Computed values

compound & symmetry & case & method & ΔE$_{sub}$ [eV] \\
\hline
tetragonal BaTiO3 & P4mm & Sc substituting for Ti, 1 in 8 & PBEsol & 1.3 \\